DFT results

* half-Heusler ScPtSb: r2SCAN+rVV10, harmonic single-axis r.m.s. atomic displacement √⟨u²⟩ of Sb at T = 298 K (r2SCAN with van der Waals correction) 0.0665 Å
* half-Heusler ThRhSb: r2SCAN+rVV10, harmonic single-axis r.m.s. atomic displacement √⟨u²⟩ of Sb at T = 298 K (r2SCAN with van der Waals correction) 0.0744 Å